1. GeHf₂InTe₂ (P-4m2, tetragonal): r2SCAN+rVV10 enthalpy of formation -0.66 eV atom⁻¹
2. Bi₄Br₉Ca₁₂K₃Se₃ (Pm-3n, cubic): r2SCAN enthalpy of formation -1.81 eV atom⁻¹
3. CLiN₂Na₂ (P4/nmm, tetragonal): r2SCAN+rVV10 enthalpy of formation -0.53 eV atom⁻¹
4. Mg₆O₈Ti (P4₃32, cubic): HSE06 enthalpy of formation -2.85 eV atom⁻¹
5. O₉V₃Y (C2/c, monoclinic): r2SCAN enthalpy of formation -2.82 eV atom⁻¹
6. AgSSbSe (Pnma, orthorhombic): r2SCAN+D4 enthalpy of formation -0.24 eV atom⁻¹
7. C₄Hf₆Sn₃ (R3m, rhombohedral): r2SCAN enthalpy of formation -0.81 eV atom⁻¹
8. C₆Nb₉Sn₄ (R-3m, rhombohedral): r2SCAN enthalpy of formation -0.48 eV atom⁻¹
9. RbSc3O5 (R32): r2SCAN enthalpy of formation -3.41 eV atom⁻¹
10. Ac₂PS (R-3m, rhombohedral): r2SCAN enthalpy of formation -2.09 eV atom⁻¹
11. Mo₂Nb₂Tc₂Ti (I4/mmm, tetragonal): r2SCAN enthalpy of formation -0.37 eV atom⁻¹
12. ordered BeSiSb₀.₅As₁.₅ (Pc, monoclinic): r2SCAN enthalpy of formation -0.18 eV atom⁻¹